DFT results

According to HSE06 with independent particles, at 589 nm, O3-ScNaO2 in R-3m (wavelength: 589) has an index of refraction at λ = 589 nm (HSE06, if hν is below the direct bandgap) of 1.84 and a refractive-index anisotropy Δn at 589 nm from the HSE06 electronic structure (when below the direct energy gap) of 0.102.
According to HSE06 with independent particles, at 589 nm, rutile TiO2 in P42/mnm (wavelength: 589) has an index of refraction at λ = 589 nm (HSE06, if hν is below the direct bandgap) of 2.44 and a refractive-index anisotropy Δn at 589 nm from the HSE06 electronic structure (when below the direct energy gap) of 0.194.
At the HSE06 with independent particles, at 589 nm level, AlYN2 in Pna2_1 (wavelength: 589) shows an index of refraction at λ = 589 nm (HSE06, if hν is below the direct bandgap) of 2.27 and a refractive-index anisotropy Δn at 589 nm from the HSE06 electronic structure (when below the direct energy gap) of 0.051.
According to HSE06 with independent particles, at 589 nm, magnesium hafnate (MgHfO3) in R-3 (wavelength: 589) has an index of refraction at λ = 589 nm (HSE06, if hν is below the direct bandgap) of 1.89 and a refractive-index anisotropy Δn at 589 nm from the HSE06 electronic structure (when below the direct energy gap) of 0.078.
At the HSE06 with independent particles, at 589 nm level, fluorite calcium difluoride (wavelength: 589) shows an index of refraction at λ = 589 nm (HSE06, if hν is below the direct bandgap) of 1.45 and a refractive-index anisotropy Δn at 589 nm from the HSE06 electronic structure (when below the direct energy gap) of 0.000.
At the HSE06 with independent particles, at 589 nm level, TaCsSBr4 in C2 (wavelength: 589) shows an index of refraction at λ = 589 nm (HSE06, if hν is below the direct bandgap) of 2.06 and a refractive-index anisotropy Δn at 589 nm from the HSE06 electronic structure (when below the direct energy gap) of 0.086.